When Mn2AgZn9 (space group P4/mmm) is calculated with r2SCAN with spin–orbit coupling, the Mn orbital moment for magnetization along the c axis is 0.011 μ_B and the local orbital moment on Mn for spin quantisation along the a axis is 0.009 μ_B.
We ran r2SCAN with spin–orbit coupling on holes in C7Y4 (space group P21/c, monoclinic) (remark: The undoped crystal's own electrons and holes change the coefficient by 10 μV/K or more up to 10¹⁹ per cm³ at 900 K, and the second set's often at heavier doping and lower temperature too. Those values hang on the gap, and on giving electrons and holes the same relaxation time. r2SCAN usually makes a gap too narrow. HSE06 gives these bands a gap of 1.19 eV) and found that its max. power factor/τ (T = 600 K) is 19 ×10¹⁰ W/(m K² s) and its max. power factor/τ (T = 900 K) is 27 ×10¹⁰ W/(m K² s).